Simulation summary

Within r2SCAN+rVV10, the (100) surface of NiSi2P3 (space group Imm2) (3.5 Å film) is found to have a work function Φ of 5.4 eV.
The (11-20) surface of BaLaAu2Sn2 (space group P-3m1) (9.6 Å film) was studied in HSE06 hybrid DFT, where its work function Φ equals 3.6 eV.
the (100) Pt₄Ni₃Sn surface (space group I4/mmm, No. 139) (5.8 Å thick) was studied in HSE06 hybrid DFT (remark: doubtful), where its work function Φ equals 4.7 eV.
Within DFT (PBEsol), the (110) MgPtPdGe surface (space group F-43m, No. 216) (8.8 Å thick) is found to have a work function Φ of 4.4 eV.
the (110) Ta₈Nb surface (space group I4/mmm, No. 139) (20.9 Å thick) was studied in r2SCAN meta-GGA, where its work function Φ equals 4.8 eV.
The (111) surface of Zr6In2N (space group Fm-3m) (20.6 Å film) was studied in HSE06 hybrid DFT, where its work function Φ equals 4.2 eV.
the (10-10) La₆AlTe₂ surface (space group P-62m, No. 189) (7.5 Å thick) was studied in DFT (PBEsol), where its work function Φ equals 3.0 eV.
the (0001) Ta₂MoCo₉ surface (space group P-3m1, No. 164) (18.6 Å thick) was studied in HSE06 hybrid DFT, where its work function Φ equals 5.0 eV.
the (010) Pd₄BiAs₃ surface (space group Imm2, No. 44) (12.0 Å thick) was studied in rev-vdW-DF2, where its work function Φ equals 5.0 eV.
the (110) ScHfP₂ surface (space group I4₁/amd, No. 141) (3.7 Å thick) was studied in r2SCAN+SOC, where its work function Φ equals 3.7 eV.
Within HSE12s, the (010) Hf₂ZrCoCu₂Al₃ surface (space group Amm2, No. 38) (16.7 Å thick) is found to have a work function Φ of 3.5 eV.
Sn_Ga in a sheet of Ni₃GaTe₂ (11.1% Sn doping) was studied in DFT (PBEsol), where its work function Φ equals 4.2 eV.
the (001) Ba₃Pd₃Cu surface (space group C2/m, No. 12) (14.9 Å thick) was studied in r2SCAN+SOC, where its work function Φ equals 2.4 eV.
The (010) surface of CuGe2As3 (space group Imm2) (11.8 Å film) was studied in HSE06 hybrid DFT, where its work function Φ equals 4.7 eV.
Within HSE06 hybrid DFT, the (110) Ta₈Rh surface (space group I4/mmm, No. 139) (13.6 Å thick) is found to have a work function Φ of 4.9 eV.
Within HSE06 hybrid DFT, the (010) surface of PtAgO2 (space group C2/m) (7.7 Å film) is found to have a work function Φ of 5.3 eV.